Calculated properties

1. Ag2Zn2TeO6 (C2/m), (010) surface, 13.8 Å film: LDA ionization potential (IP) 5.43 eV
2. SrAu2SiSe4(0 1 0) slab (I222), 11.6 Å thick: HISS ionization potential (IP) 6.09 eV
3. BaCaZnP2(1 0 0) slab (Cmc21), 4.2 Å thick: optPBE-vdW ionization potential (IP) 2.80 eV
4. TlSbF6 (C2/m), (100) surface, 15.3 Å film: HSE12s ionization potential (IP) 9.28 eV
5. Pb2SBr2 (Cmcm), 2D slab, 2L: r2SCAN+rVV10 ionization potential (IP) 5.48 eV
6. ScTl5S4 (C2/m), 2D slab, 2L: TASK (remark: doubtful: the cells may differ in a second way, such as a distortion that only some of them made, so their differences needn't come from the stated change) ionization potential (IP) 4.50 eV
7. Pt3SeS5 (Cm), 2D slab, 1L: r2SCAN+rVV10 (remark: doubtful) ionization potential (IP) 6.33 eV
8. Mg3SSe2(1 0 0) slab (Immm), 9.5 Å thick: SCAN ionization potential (IP) 5.08 eV
9. BaSn2O3(1 1 0) slab (C2/c), 5.0 Å thick: HSE06 ionization potential (IP) 5.12 eV
10. CsAcTe2(11-20) slab (R-3m), 9.7 Å thick: HSE06 ionization potential (IP) 4.70 eV
11. Hf2ZrS3Se3 (P31m), 2D slab, 2L: rev-vdW-DF2 (remark: doubtful) ionization potential (IP) 5.99 eV
12. PdF4, film with its surfaces parallel to the (100) planes, thickness of about 12 Å, with substitution of the outermost F by Br: PBEsol ionization potential (IP) 7.40 eV